Task: estimate the GGA-PBEsol result for Nb2CO (space group P-6m2) (at 15 GPa).
Answer: volume 10.5 Å³ per atom